DFT results

Q: What does r²SCAN+rVV10 give for the ligand transfer F* + BCl3 → Cl* + BFCl2, which hands Cl to a top Zn atom (originally bonded to 4 F and 1 O) on fluorinated wurtzite ZnO(10-10), with 11.9 F per nm² (1.34 nm² cell) (remark: the surface is metastable, as it has a lower form)?
A: The length of the new Cl-Zn bond in the product is 2.29 Å.